[TM] Hf5MnRh4 (P4/mmm) (remark: doubtful): electronic DOS in a window of about ±0.2 eV centered on the Fermi energy = 0.776 states/eV per atom
[PBEsol+DMFT] MnHgF2 (C2/m): theoretical band gap = 0.96 eV